When the SiHI2 adsorbate on the Ni/Si-terminated NiSi(111) facet is calculated with optB88-vdW//rev-vdW-DF2 (remark: the same calculation in rev-vdW-DF2 missed its lab check; some starts fell apart, so it may be short-lived), the ΔE_f (vs. HI(g), SiH4(g), H2(g)) is -2.80 eV.

When monoclinic P21/c ZrO2 co-doped with Ca (3.12%) and Ta (6.25%) on the cation sublattice (stress-free, one quasi-random Zr29Ta2CaO64 cell) is calculated with DFT (LDA) (remark: not checked against measurements), the orientationally averaged ε_∞ is 5.32.

We ran DFT (r2SCAN) on an O atom (bonded to 2 In and 2 Zn; 3.03 Å from the defect) at an O vacancy (charge 0; the missing O was bonded to 4 In; nearest metals In at 1.8 Å, In at 2.0 Å, In at 2.8 Å, In at 2.8 Å and In at 3.7 Å) in amorphous indium-zinc oxide (5:1 In:Zn) (remark: not checked against measurements; a learned potential made the glass; the structure isn't a minimum in HSE06; it may ionize in a larger cell; includes a lasting rearrangement of the glass; with the core hole its sign may differ) and found that its initial-state O 1s binding energy relative to the average for oxygen in the defect-free film is -0.13 eV and its initial-state oxygen 1s core-electron binding energy minus that of the same atom without the defect is -0.19 eV.

We ran DFT (PBEsol) on vacancy-compensated Sb-doped Pca2₁ HfO2, Sb on 18.8% of cation sites and vacancies on 4.69% of O sites (stress-free, one quasi-random Hf26Sb6O61 cell, single domain, axis 1 the long one and 3 along the polarization as counted from fluorite) (remark: not checked against measurements) and found that its piezoelectric coefficient e33 is -1.18 C/m2, its piezoelectric coefficient e31 is -1.93 C/m2, its piezoelectric coefficient e32 is -1.46 C/m2, its piezoelectric coefficient e15 is -0.54 C/m2 and its piezoelectric coefficient e24 is 0.42 C/m2.

We ran r2SCAN+rVV10 on the antipolar Pbca phase of ZrO2 with Dy substituted on 18.8% of the cation sites and 4.69% of the O sites vacant for charge compensation (stress-free, one quasi-random Zr26Dy6O61 cell) (remark: the antipolar phase is strongly distorted; a more distorted form of the stress-free antipolar phase is lower) and found that its Dy effective coordination number is 6.8, its mean bond length around Dy is 2.310 Å, its Zr effective coordination number is 6.6, its mean bond length around Zr is 2.143 Å, its O effective coordination number is 3.4 and its mean bond length around O is 2.164 Å.

When BuPO3H2 adsorbed on TiN(111), with a full layer of O in the places of the next N, and H on one O in three (coverage 0.62 per nm², intact) is calculated with r2SCAN+rVV10 (remark: an idealized termination), the net atoms-in-molecules (Bader) charge on the adsorbate is -0.02 e and the ΔWF on adsorption is 0.10 eV.

We ran transition-state theory on HSE06-D3(BJ)//r2SCAN+rVV10 on the reaction O-H* + Ru(cymene)(chd) → O-Ru(cymene)(chd·H)* (Ru(cymene)(chd) = (1,3-cyclohexadiene)(p-cymene)ruthenium) at a full inhibitor layer of bis(dimethylamino)dimethylsilane (bound by SiMe2(NMe2)2 + H* → SiC4H12N* + C2H7N; 0.7 per nm²) on methyl-terminated amorphous SiO2 with residual OH (2.8 Si-CH3 and 1.4 OH per nm²), a model of SiOCH (1.45 nm² cell, gas at 10 Pa) (remark: not checked against measurements; from a constrained structure, not a true saddle; one patch of a glass that a learned potential made; the slab may have a lower form; with estimated vibrations) and found that its Arrhenius activation energy of the reaction from the adsorbed state at 250 °C is 2.04 eV, its common logarithm of the forward reaction rate coefficient (per second, from the adsorbed state) at 250 °C is -7.8, its base-10 logarithm of the reverse rate coefficient in s⁻¹ at 250 °C is -1.0 and its log10 of the forward rate per site in s⁻¹ at 250 °C, ignoring the reverse reaction is -14.7.

When the reaction OH* + aniline → NHPh* + H2O on hydroxylated wurtzite ZnO(0001), with 5.6 bridging OH per nm² (1.08 nm² cell) is calculated with ωB97M-V//r2SCAN+rVV10 (remark: not checked against measurements; the polar slab has an unscreened field), the reaction energy before product desorption, relative to the separated reactants is -1.24 eV, the E(separated products) − E(separated reactants) is -0.29 eV and the reaction energy for desorption of the gaseous product is 0.94 eV.

When the Sn_W defect in 2H-WSe2 is calculated with DD-RSH-CAM, the zero-phonon energy for electron capture at a centre of charge 0 is 0.94 eV, the reorganisation energy λ for electron capture by a centre of charge 0 is 0.06 eV, the luminescence peak if a centre of charge 0 captures an electron radiatively is 0.88 eV and the full width at half maximum of the emission band at 300 K for electron capture at charge 0 is 0.13 eV.

We ran scalar-relativistic r2SCAN on the fluorine–iodine neutral-atom pair in isolation (lowest electronic state found, spin-unrestricted) and found that its N↑ − N↓ at 1.1 Å separation is 0.00, its N↑ − N↓ at 1.2 Å separation is 0.00, its N↑ − N↓ at 1.3 Å separation is 0.00, its N↑ − N↓ at 1.4 Å separation is 0.00, its N↑ − N↓ at 1.5 Å separation is 0.00 and its N↑ − N↓ at 1.6 Å separation is 0.00.

We ran scalar-relativistic r2SCAN on the germanium–technetium neutral-atom pair in isolation (lowest electronic state found, spin-unrestricted) (remark: spin-contaminated, so the true ground state's may differ) and found that its N↑ − N↓ at 1.3 Å separation is 1, its N↑ − N↓ at 1.4 Å separation is 1, its N↑ − N↓ at 1.5 Å separation is 1 and its N↑ − N↓ at 2 Å separation is 3.

We ran HISS on H_i defect in amorphous In-Ga-Zn oxide, cation ratio In:Ga:Zn = 1:3:6 (154-atom sample no. 6, Fermi level at the conduction band minimum, against ½H2) (remark: a learned potential made the glass; the activation energy is too high, to judge by measurements) and found that its formation energy of the most stable site plus percolation barrier for migration, charge +1 is 0.83 eV.

We ran hybrid DFT (HSE06) on zirconium-doped Pca2_1 HfO2 (25% of cation sites) with the dopants filling neighbouring cation planes perpendicular to the polar c axis successively (stress-free, Hf24Zr8O64 cell, single domain, axis 1 the long one and 3 along the polarization as counted from fluorite) (remark: not checked against measurements) and found that its d33 piezoelectric coefficient is -1.7 pm/V, its d31 piezoelectric coefficient is -3.8 pm/V, its d32 piezoelectric coefficient is -1.7 pm/V, its d15 piezoelectric coefficient is -3.4 pm/V, its d24 piezoelectric coefficient is 5.8 pm/V and its effective d33,f of a film clamped by its substrate, along c is -3.21 pm/V.

We ran r2SCAN+rVV10 on atomic Cl adsorbed on aminated monoclinic HfO2(001), with 3.8 bridging NH2 and 3.8 bridging OH per nm² (coverage 0.95 per nm²) (remark: not checked against measurements; the surface is metastable, as it has a lower form) and found that its adsorption energy (negative if bound) is -1.57 eV and its adsorption energy E_ads, with ½ E(Cl2) as the adsorbate reference is -0.26 eV.

We ran PBE0-D3(BJ)//ωB97X-D3(BJ) on the gas-phase dissociative electron attachment e⁻ + Cp → C5H4⁻ (SMILES [C]1C=CC=C1) + H (parent molecule: cyclopentadienyl radical) (remark: not checked against measurements) and found that its minimum energy thermochemically required for the reaction at 0 K is 3.02 eV.

We ran HISS on interstitial O in a-InGaZnO4 at a reduced density of 5.53 g/cm³ (at a site where it rests at charge 0 as a peroxide ion, with O bonded to Ga at 1.99 Å, Zn at 2.10 Å, Zn at 2.43 Å, and O bonded to Zn at 1.98 Å, Zn at 2.01 Å, Fermi level at the conduction band minimum, against ½O2) (remark: a learned potential made the glass; not checked against measurements, and a related check on crystals missed; one site in one model) and found that its defect formation energy, q = 0 is 0.24 eV and its defect formation energy, q = -2 is -2.66 eV.

When the reaction HF(g) → F(surface) + 1/2 H2(g) on F-covered AlN(10-10) at a coverage of 4.3 F atoms/nm², starting from the clean surface (0.93 nm² cell) is calculated with r2SCAN+rVV10 (remark: not checked against measurements; a rebuilt layer, which a real surface needn't reach), the average ΔE of reaction over the coverage range from zero to the present coverage is -1.46 eV.

We ran rev-vdW-DF2 on the surface reaction c-C6(ads) → chain-C6(ads) on Ru(10-15) (chain-C6: a chain of bare carbon atoms, ring-C6: a ring of bare carbon atoms) and found that its TS bond distance of the cleaving C–C bond is 1.91 Å, its TS imaginary mode frequency with a frozen slab (absolute value) is 510 cm^-1, its q_Bader(ads) at the TS is -1.72 e and its zero-point energy contribution to the forward activation barrier is -0.06 eV.

We ran r2SCAN+rVV10 on Au/Cu(111) surface alloy with 0.25 ML Au in the top layer (remark: the added element's arrangement is assumed) and found that its work function is 5.05 eV.

When the band of the scissor of BH2 bonded to Si (one mode per cell) at the reacting site after the step BH3(g) → BH2* + H* (at two bonded surface atoms (bare Si and bare Si)) on H/Si(110) (H-capped everywhere but the reacting site) (1.3 nm² cell) is calculated with r2SCAN+rVV10 (remark: the product may have lower forms), the wave number (harmonic) is 1128 cm^-1 and the harmonic wavenumber with deuterium substituted for hydrogen is 863 cm^-1.

We ran RPBE on F_i–H_i in Ge (at the measured lattice, charge 0, C3v symmetry, local vibrational mode: the 2nd highest of 3, mainly a stretch of Ge-F) (remark: the structure may be metastable in r2SCAN) and found that its vibrational wavenumber in the harmonic approximation using a cell with 64 sites and a single k point is 391 cm^-1.

When subsurface interstitial C under the Si-terminated NbSi2(10-12) surface (1.0 C atoms/nm², most stable site 2.15 to 4.3 Å deep) is calculated with rev-vdW-DF2, the lowest of the three vibrational frequencies of C (host atoms fixed) is 358 cm^-1, the ν_mid(C) (middle of 3 modes, fixed host) is 421 cm^-1 and the C local vibrational mode (LVM) frequency, highest of three, host frozen is 526 cm^-1.

When an O atom (bonded to 2 In, 1 Ga and 1 Zn at 1.90 to 2.37 Å) in amorphous In-Ga-Zn-O (In:Ga:Zn = 2:1:2) (defect-free, quenched sample 4) is calculated with HSE06 on r2SCAN geometries (remark: such values missed their lab check; a learned potential made the glass), the ¹⁷O NMR quadrupolar coupling parameter C_Q is -2.83 MHz.

When the elementary step Ir(CH2CHCH2)(CH2CCH2)* + * → Ir(CH2CHCH2)* + CH2CCH2* on Ir(111) is calculated with harmonic transition-state theory on rev-vdW-DF2 (remark: this method missed its lab check on barriers), the log10 of the forward rate coefficient in s⁻¹ at 200 °C is 9.9, the log10 of the forward rate coefficient in s⁻¹ at 300 °C is 10.6, the log10 of the forward rate coefficient in s⁻¹ at 400 °C is 11.0 and the 300 °C reverse rate constant per site at unit coverages, log10(k/s⁻¹) is 10.0.

When the CoSi2(110) surface (fluorite structure, unreconstructed, terrace ending in a whole Si-Co-Si layer, vicinal to (111), third lowest-energy edge termination in PBEsol at midway chemical potentials, whose least coordinated atom is Co with 4 neighbours, with 1 fewer Si atom per period than the crystal and its terraces would have) is calculated with LDA on rescaled PBEsol geometries (remark: not checked against measurements), the specific surface energy (chemical potentials midway between the pure elements' limits) is 2.98 J/m².

When a single Ni adatom on monolayer h-BN (unreacted with the surface) is calculated with r2SCAN+rVV10 (remark: this method missed its lab check), the adatom adsorption energy vs. free atom, sign chosen so that positive means bound is 0.66 eV.

When bond scission in a free CF3OCH3 molecule to form CF3O and CH3 (parent molecule: methyl trifluoromethyl ether) is calculated with r2SCAN-D4//ωB97X-D3(BJ) (remark: not checked against measurements), the BDE at 0 K is 3.76 eV.

When a rearranged form of hydroxylated hexagonal La2O3(0001), with OH, after replacing 2.5 OH per nm² by F (1.20 nm² cell) is calculated with RPBE//r2SCAN+rVV10, the vacuum potential energy step change from the unmodified surface, relative to the deep-slab potential is -0.08 eV.

When the gas-phase addition WOCl4 + CH3OH → W(CH3O)(OH)Cl4 is calculated with PBE0-D3(BJ)//ωB97X-D3(BJ) (ωB97X-V for some structures) (remark: not checked against measurements), the ΔH‡ (298 K, singlet path, vs. separated reactants) is 55.2 kJ/mol.

We ran r2SCAN + T-matrix and Boltzmann transport on the Ni_Si defect in 4H-SiC (space group P6_3mc) (4H polytype, hexagonal (h) Si site, charge -1, 3 unpaired electrons, no free-carrier scattering, 1e20 defects/cm³) (remark: this method missed its lab check on dopants that give free carriers; the defect's scattering is probably a little low; leaves out scattering by the defect's spin or reorientation) and found that its phonon thermal conductivity normal to the c-axis at 300 K is 229 W/m-K and its lattice thermal conductivity along the c axis at 300 K is 202 W/m-K.

We ran optB88-vdW//rev-vdW-DF2 on tmm adsorbed on Ru/Si-terminated CsCl-type RuSi(110) (tmm: trimethylenemethane) (remark: the same calculation in rev-vdW-DF2 missed its lab check) and found that its E_form using CH4 gas and H2 gas as references is 3.41 eV.

When the C40 TaSi2(0001)/F/C40 TaSi2(0001) junction with 6.7 F atoms/nm² (listed from the bottom up, close-packed rows parallel) is calculated with PBEsol + Landauer transport (remark: the same calculation in r2SCAN missed its lab check on sharp joins of pure metals; an idealized interface), the area-normalized resistance is 5.23 fΩ m², the average electron reflection coefficient is 64.7 % and the specific Landauer conductance (per unit area) is 0.1237 ×10¹⁵ S/m².